According to PET-OMat-S (machine-learned potential), cubic PtNi [Pm-3m, #221] (pressurized to 1.5 GPa) has an enthalpy relative to the CuPt type structure of 47.39 meV/atom.
According to LAK, WMo [Cmmm] (at 6 GPa) (remark: doubtful: it includes the strain energy of another functional's geometry) has an enthalpy relative to the CuPt type structure of -455.7 meV/atom.